Calculated properties

We ran PBEsol on HAlO₂ in Pa3̄ (P213 before optimization) (remark: doubtful) and found that its static dielectric constant is 29.2.
Measurements on HfO2 (phase not stated) find a static permittivity of 25 (298 K). When rutile hafnium oxide in P4₂/mnm is calculated with LDA, the static dielectric constant is 25.1.
When TiSiC2 in P3m1 (+2% biaxial strain in the (0001) plane, other dimensions held) is calculated with LDA (remark: doubtful), the static dielectric constant is 19.8.
When LiH₂N in Fddd is calculated with PBE+D3(BJ), the static dielectric constant is 6.2.
In experiments on Ge3N4 (phase not stated), the static permittivity is 6.5 (film). When phenacite-type germanium nitride (+3% biaxial strain parallel to (0001), zero out-of-plane strain) is calculated with PBEsol, the static dielectric constant is 10.4.
In the lab, Ba0.5Sr0.5TiO3 (alloy, Pm-3m) shows a static permittivity of 1164 (ceramic, 298 K). When BaSrTi2O6 in Cm is calculated with PBEsol (remark: doubtful), the static dielectric constant is 125.4.
When Al₄SbAs₃ in P4̄3m is calculated with PBE (remark: doubtful), the static dielectric constant is 12.6.
We ran r2SCAN on GaAl₂P₃ in P3m1 and found that its static dielectric constant is 10.1.
When GaB₂N₂P in P3m1 is calculated with PBEsol (remark: doubtful), the static dielectric constant is 11.3.
When Sc₄AlGaN₆ in C2/m (under biaxial strain of +1.6% in the (001) plane) is calculated with PBEsol, the static dielectric constant is 142.8.
When KNaLi₂Se₂ in P4mm (under biaxial strain of -2% in the (001) plane) is calculated with PBE, the static dielectric constant is 10.3.
When SnSiO₄ in I4̄m2 is calculated with PBEsol, the static dielectric constant is 22.3.
When ScGaN2 in R-3m (+1% biaxial strain in the (0001) plane) is calculated with PBEsol, the static dielectric constant is 49.6.
In the lab, unstrained AlN (hexagonal, P63mc) shows a static permittivity of 8.5. We ran PBEsol on AlN (aluminum nitride) (under biaxial strain of -0.5% in the (0001) plane) and found that its static dielectric constant is 8.5.
In experiments on ZnTe (F-43m), the static permittivity is 10.4 (cubic, 300 K). When ZnTe (zinc telluride) is calculated with PBEsol (remark: doubtful), the static dielectric constant is 11.5.
When α-magnesium chloride (under biaxial strain of +1% in the (0001) plane) is calculated with PBE+D3(BJ), the static dielectric constant is 5.5.
When CaZn₂P₂ in P3̄m1 is calculated with PBEsol (remark: doubtful), the static dielectric constant is 19.1.
When SrCa₂F₆ in I4/mmm (under biaxial strain of +1% in the (001) plane) is calculated with r2SCAN+D3(BJ), the static dielectric constant is 7.3.
When pyrite-type magnesium ditelluride in Pa3̄ (under biaxial strain of +1.5% in the (111) plane) is calculated with PBEsol (remark: doubtful), the static dielectric constant is 14.9.
We ran r2SCAN on cubic cesium hexafluoroaluminate (uniaxial strain ε = -0.5% along [110]) and found that its static dielectric constant is 9.0.
In the lab, unstrained CdS (P63mc) shows a static permittivity of 9.4. We ran PBEsol on wurtzite cadmium sulfide in P6₃mc (under biaxial strain of -1.2% in the (112̄0) plane) (remark: doubtful) and found that its static dielectric constant is 9.5.
We ran PBE on HfZrSe4 in P21/m (remark: doubtful) and found that its static dielectric constant is 21.8.
In experiments on unstrained TiO2 (rutile, P42/mnm), the static permittivity is 90 (microwave substrate). We ran r2SCAN on rutile titanium dioxide in P4₂/mnm (under biaxial strain of -0.5% in the (001) plane) (remark: doubtful: two programs disagree under PBEsol) and found that its static dielectric constant is 360.3.
When ScGaAlN₃ in I4mm (under biaxial strain of -1% in the (001) plane) is calculated with PBEsol (remark: doubtful), the static dielectric constant is 50.7.